rev-vdW-DF2 predicts that the reaction Al(CH2CHCH2)(C2H5)* → Al(CH2CHCH2)* + C2H5* on Al-terminated NiAl(100) (remark: the barrier may be far too high, as the path may not begin at the reactant's lowest pose) has a Al-C distance in the transition state (breaking bond) of 2.39 Å, a magnitude of the transition state's imaginary frequency (rigid slab) of 71 cm-1, a net Bader charge on the adsorbate in the transition state of -2.09 e and a zero-point correction to the forward barrier of -0.03 eV.
DD-RSH-CAM gives Hf(Cd) in zinc blende cadmium telluride (F-43m, No. 216) an emission width at 300 K (hole capture at charge +1) of 0.29 eV.
r²SCAN predicts that an O atom (bonded to 1 In, 1 Ga and 1 Zn; 3.85 Å from the defect) at interstitial H (charge +1; as a hydroxyl; nearest metals Ga at 2.5 Å, Zn at 2.5 Å, Zn at 2.6 Å, In at 2.8 Å and Ga at 3.0 Å) in non-crystalline In–Ga–Zn oxide with [In]:[Ga]:[Zn] = 1:2:1 (remark: not checked against measurements; a learned potential made the glass; without the cell's charged background, about 0.2 eV higher per unit of positive charge; with the core hole its sign may differ) has an initial-state O 1s binding-energy shift (relative to its element's mean in the defect-free film) of -0.26 eV and an initial-state O 1s binding-energy shift (relative to the same atom without the defect) of -0.15 eV.
r2SCAN+rVV10 predicts that a bilayer of α-In2Se3-type Ga2Te3 (fourfold side down) with its upper layer shifted 5/12 of the cell's long diagonal from AbBcA AbBcA stacking (sites lettered from the bottom, anions in capitals, AbBcA BcCaB is at 1/3) (remark: not checked against measurements; rough, as the gap is nearly or fully closed; a layer's own planes slip at some shifts, so it may keep its form only by symmetry) has an energy relative to AbBcA BcCaB stacking of -1.31 meV per unit cell, an interlayer spacing between the facing atomic planes of 3.413 Å and an electrostatic potential step (vacuum above minus below) of -1114.9 mV.
HSE predicts that a Ta(Hf)-Al(Zr) pair in HfZrO4 (HZO) (Pc, No. 7) (ordered phase of the alloy, minimum-energy defect configuration at each q) (remark: not checked against measurements) has a lowest principal value of the elastic dipole (positive if it expands the crystal) (charge 0) of -16.2 eV, a middle principal value of the elastic dipole (positive if it expands the crystal) (charge 0) of -10.7 eV and a highest principal value of the elastic dipole (positive if it expands the crystal) (charge 0) of 0.5 eV.
GGA-PBEsol predicts that the band of the symmetric C-H stretch of CH3 bonded to N (3 modes per cell) at the reacting site after the step Ta(NMe2)5 → Ta(NMe2)4* + NMe2* on uncovered (0001) face of ruthenium (1.0 nm² supercell) (remark: another conformer than in r2SCAN+rVV10; the product may have lower forms) has a mean length of the stretching bonds of 1.114 Å.
RPBE gives the C40 NbSi2(0001) / TaN(111) / C40 NbSi2(0001) junction, with 7 atomic planes of Ta-terminated rock-salt TaN (stacking sequence from the bottom, 3:7:3 surface-cell match, coherency strain at most 0.6%, relative azimuthal rotation of close-packed rows between neighbours 17° then 17°) (remark: the same calculation in r2SCAN missed its lab check; an idealized interface) a work of adhesion (between the lower NbSi2 and the TaN) of 4.07 J/m².
LAK on r2SCAN geometries gives an O atom (bonded to 2 In and 1 Ga; 3.28 Å from the defect) at an O vacancy with one H 2.6 Å away (charge -1; as H on metal; the missing O was bonded to 2 In and 1 Ga; the metals nearest to the vacant site are Ga at 1.6 Å, In at 1.9 Å, In at 2.0 Å, Ga at 3.6 Å and In at 3.7 Å) in amorphous InGaO_x (In/Ga = 1/1) (remark: such values missed their lab check; a learned potential made the glass; metals trap two of the electrons, and in HSE06 such forms are almost never as stable as charge +1) a quadrupole coupling C_Q of ¹⁷O of 4.00 MHz.
r²SCAN gives Os(i) in TiB2 (titanium diboride) (P6/mmm, No. 191) (remark: not checked against measurements; may not be converged with the cell's size; it pushes an atom of B off its site) a solution energy (against bulk Os) of 11.69 eV.
DD-PBE0 on HSE06 geometries predicts that Cu(Hf) in zircon-type hafnium silicate (charge -1, spin 1, about C2v symmetry, nucleus: Si with 4 O at 1.63 Å, 3.39 Å from the atom with the most spin, mean of 2 alike) has a net spin on the atom (in its Voronoi cell) of 0.003 electrons.
LAK on r2SCAN geometries predicts that a Ga atom (bonded to 5 O; 3.66 Å from the defect) at interstitial H (charge -1; as H on metal; nearest metals Ga at 1.5 Å, Ga at 2.4 Å, Ga at 2.8 Å, Ga at 3.1 Å and Ga at 3.3 Å) in non-crystalline In–Ga–Zn oxide with [In]:[Ga]:[Zn] = 2:3:1 (remark: such values missed their lab check; a learned potential made the glass; usually not the lowest form at this charge; includes a lasting rearrangement of the glass) has a quadrupole coupling C_Q of ⁷¹Ga of 13.4 MHz.
DD-PBE0 on r2SCAN geometries predicts that an extra Pt atom in amorphous HfO2 (charge +2, Fermi level at mid-gap, mean over cells' lowest sites) (remark: not checked against measurements; a learned potential made the glass; the glass settled further in some cells) has a solution energy (against a free Pt atom) of -2.60 eV.
r²SCAN predicts that amorphous In-Ga-O (In:Ga = 1:5) containing one interstitial O2 molecule (remark: a learned potential made the glass; not checked against measurements; only 4 of 8 sites gave a value; it may sooner change its charge at most sites; a lower hop is often missed; one hop doesn't show how mobile it is; the sites that gave a value needn't be typical) has a standard deviation over sites beside voids of the lowest single-hop barrier (charge 0, O2 moves to another place) of 0.70 eV.
HSE06 ΔSCF on r2SCAN+rVV10 geometries gives a Sn atom (in I3Sn; bonded to 3 I, and to 2 O of the surface) of the adsorbed product of the step O-H* + SnI4 → O-SnI3* + HI on hydroxylated wurtzite ZnO(0001) with a bridging OH density of 5.6 × 10¹⁴ cm⁻² (coverage = 0.92/nm2) (remark: its lab check passed, but had no case like this; the slab has an unscreened polarization field; the slab's own field lowers the top's lines by roughly 0.2 eV against the substrate's; its calibration, in a metal, may not carry over; the product may have lower forms; less sure, as electrons probably drifted into a level that the hole pulls down) a core-level Sn 3d5/2 binding energy (from the vacuum level of the adsorbate-free surface, calibrated to one measured line) of 490.57 eV.
r2SCAN + T-matrix and Boltzmann transport predicts that Mn(Ga) in monoclinic gallium(III) oxide (octahedral Ga site, charge state +1, 3 unpaired electrons, no free-carrier scattering, 1×10²⁰ cm⁻³, direction-averaged) (remark: this method missed its lab check on dopants that give free carriers; the defect's scattering is probably a little low; leaves out scattering by the defect's spin or reorientation) has a lattice thermal conductivity at 300 K (with only the defect's force-constant change) of 17.9 W/(m K).
harmonic transition-state theory on r2SCAN+rVV10//rev-vdW-DF2 gives the reaction Al(C2H5)2(Cp)* → Al(C2H5)(Cp)* + C2H5* on Al/Cu-terminated η2-CuAl(001) (axes b < c < a) (remark: the same calculation in rev-vdW-DF2 missed its lab check on barriers; an adsorbate's ring lies on the surface, and has nearly left its metal) a log10 of the forward rate constant in s⁻¹ (200 °C) of 12.1, a log10 of the forward rate constant in s⁻¹ (300 °C) of 12.5 and a log10 of the forward rate constant in s⁻¹ (400 °C) of 12.8.
r2SCAN+rVV10 gives the etch step F2(g) → F (on a further Ge) + F (on its neighbour Si and the site's own Ge), with the surface's Si-Ge (the named bond) parted (the first reaction of F2 near the Ge-Si back bond of (*Si)2(*SiF)GeF) on Si0.5Ge0.5(100)-(2×1), with one F on each dimer atom (near the site: one Si atom starts bonded to Si at 2.35, Ge at 2.39, Ge at 2.40, Ge at 2.40 Å, 1.22 nm² cell) (remark: one random arrangement of the alloy) a F-F distance at the transition state (a bond that the reaction breaks) of 1.44 Å and a lower bound on the transition state's imaginary frequency of 137 cm-1.
RPBE//rev-vdW-DF2 gives the transformation of surface-bound Ta(CH3O)5(NH) into surface-bound Ta(CH3OH)(CH3O)4N on the nitrogen-terminated (10-11) face of epsilon-TaN an activation barrier from the adsorbed reactant of 1.10 eV.
PBEsol on HSE06 geometries gives an Y(Hf)-Nb(Hf) pair in baddeleyite-type hafnia (charge +1, spin 1/2, about C1 symmetry, nucleus: Y with 7 O at 2.16 to 2.37 Å, part of the defect, 2.37 Å from the atom with the most spin) a net spin on the atom (in its Voronoi cell) of -0.004 electrons.
r2SCAN ΔSCF on r2SCAN+rVV10 geometries predicts that an F atom (bonded to Si of the surface; one of 2 alike) of reacted SF6 (split into F4S (with no bond to the surface) and 2 × F (on Si)) on (2×1)-reconstructed Si(100) surface with each dimer atom capped by one F (coverage = 0.85/nm2) (remark: its lab check passed, but had no case like this; other products may be lower) has a core-level F 1s binding energy (from the vacuum level of the adsorbate-free surface, calibrated to one measured line) of 692.20 eV.
PBEsol on r2SCAN+rVV10 geometries predicts that the Mo/o-Hf0.5Zr0.5O2/Mo stack in short circuit ((001)-oriented Pca2_1 film, (110)-oriented metal) (8 cation planes thick, ordered alloy, bcc Mo strained to fit the film, abrupt single-domain model, polarization relative to cubic fluorite, Pt replacing the metal in the top electrode's first plane, P pointing away from the top interface) (remark: not checked against measurements; an electrode reconstructed) has a shift of the top interface's electron barrier from the unmodified interface's of 0.61 eV.
optB88-vdW on rev-vdW-DF2 geometries predicts that an ordered monolayer of the amine C18H39N (R-NH2 → RNH2*, R = octadecyl) on clean rutile TiO2(110) slab (3.49 molecules per square nanometre, with 2 in the computational cell) (remark: not checked against measurements; sensitive to the slab's thickness) has a reaction energy per molecule (from the uncoated surface and the gas, negative if favourable) of -3.35 eV.
r2SCAN with half a core hole predicts that an O atom (neighbours Ga at 1.78 Å (which has 4 O), In at 1.98 Å (4 O); 3.89 Å from the defect) at an O vacancy (charge +2; the missing O was bonded to 3 In and 1 Zn; nearest metals In at 2.2 Å, In at 2.4 Å, In at 2.8 Å, In at 3.3 Å and Zn at 3.5 Å) in low-density amorphous InGaZnO4 (5.53 g/cm³) (remark: such values missed their lab check; a learned potential made the glass; includes a lasting rearrangement of the glass) has a shift of the onset of the O K-edge absorption (relative to the same atom without the defect) of -1.17 eV and a shift of the centroid of the O K-edge absorption (relative to the same atom without the defect) of -0.05 eV.
r²SCAN predicts that the recoil ejection of SiCl(OH) from the surface of reconstructed OH-terminated amorphous SiO2 after addition of HCl at 1.4 per nm² (whole SiCl(OH) group kicked along the outward surface normal, 2 Si–O bonds to the surface, group's Si atom 2.65 Å below the topmost atom, 1.45 nm² cell, 0 K) (remark: a learned potential made the glass) has a mean length of its Si-O bonds to the surface (before the kick) of 1.62 Å, a Si-O bond length within the group (before the kick) of 1.61 Å, a Si-Cl bond length within the group (before the kick) of 2.03 Å, a O-H bond length within the group (before the kick) of 0.99 Å, a total Bader charge of the group (before the kick) of 1.60 e and a Bader charge of the kicked Si (before the kick) of 3.16 e.